Crystal	Space group	System	Functional	Result
TiMo2Si2C5	P3m1, trigonal	-	r2SCAN	average DOS within approximately ±0.2 eV of the Fermi level 0.410 states/eV per atom
WPtNi2Al4	R3m	+1.5% uniaxial strain along [11-20]	LDA	average DOS within approximately ±0.2 eV of the Fermi level 0.561 states/eV per atom
Nb2MoAu2	I4/mmm	-	r2SCAN	average DOS within approximately ±0.2 eV of the Fermi level 0.524 states/eV per atom; shear modulus (VRH average) 70.22 GPa; Hill Young's modulus EH 189.0 GPa; elastic stiffness c11 290.3 GPa; elastic stiffness c12 175.2 GPa; elastic stiffness c13 156.2 GPa
Nb4Al3Mo2	P-3m1, trigonal	-	PBEsol	average DOS within approximately ±0.2 eV of the Fermi level 0.804 states/eV per atom; elastic stiffness c11 238.9 GPa; elastic stiffness c12 180.6 GPa; elastic stiffness c13 118.3 GPa; elastic stiffness c33 306.4 GPa; elastic stiffness c44 36.56 GPa
Ag2InSbSe4	I-4m2, tetragonal	+0.5% biaxial strain in the (001) plane	HSE06	average DOS within approximately ±0.2 eV of the Fermi level 0.162 states/eV per atom
Lu2FeIn	P4/mmm, tetragonal	on the lattice of Sc2FeIn	PBEsol	average DOS within approximately ±0.2 eV of the Fermi level 0.481 states/eV per atom; average vF 4.255 10⁵ m/s
Nb3Ru	Pm-3n	-0.5% uniaxial strain along [111]	HSE06	average DOS within approximately ±0.2 eV of the Fermi level 0.555 states/eV per atom; strain-induced change in total energy 0.163 meV per atom; axial stress under uniaxial loading (tensile positive) -0.598 GPa
VCrPt6	P4/mmm, tetragonal	+0.75% biaxial strain in the (001) plane	LDA	average DOS within approximately ±0.2 eV of the Fermi level 1.009 states/eV per atom; spin polarisation in the vicinity of the Fermi level 56.65 %; highest spin magnetic moment among all atomic sites 2.918 Bohr magnetons
Ca3Zn2As4	C2/m, monoclinic	-	HSE06	average DOS within approximately ±0.2 eV of the Fermi level 0.047 states/eV per atom
LiErNiSn	F-43m, cubic	-	PBEsol+SOC	average DOS within approximately ±0.2 eV of the Fermi level 1.844 states/eV per atom; highest spin magnetic moment among all atomic sites 2.467 Bohr magnetons; largest orbital moment magnitude on any atom 3.174 Bohr magnetons
Nb5Te4	I4/m, tetragonal	+3% uniaxial strain along [001]	optB88-vdW	average DOS within approximately ±0.2 eV of the Fermi level 0.673 states/eV per atom
RhPdNi2Ge2	P4mm	-	r2SCAN	average DOS within approximately ±0.2 eV of the Fermi level 0.381 states/eV per atom
BaLa2Ir	R-3m, rhombohedral	+1% biaxial strain in the (0001) plane, other dimensions held	TM	average DOS within approximately ±0.2 eV of the Fermi level 0.943 states/eV per atom; average vF 2.861 10⁵ m/s; strain-induced change in total energy 1.446 meV per atom; avg. in-plane stress (+ = tension) 0.658 GPa
YRh2GaGe	P4/nmm, tetragonal	-	LDA (VWN)	average DOS within approximately ±0.2 eV of the Fermi level 0.627 states/eV per atom
CoPd3Sn4	P-3m1, trigonal	on the lattice of CoCu3Sn4	PBEsol	average DOS within approximately ±0.2 eV of the Fermi level 0.457 states/eV per atom; shear modulus (VRH average) 49.52 GPa; Hill Young's modulus EH 135.7 GPa; elastic stiffness c11 204.4 GPa; elastic stiffness c12 159.6 GPa; elastic stiffness c13 129.9 GPa
Cu2Te	P4/nmm	-	HSE06+D3(BJ)	average DOS within approximately ±0.2 eV of the Fermi level 0.128 states/eV per atom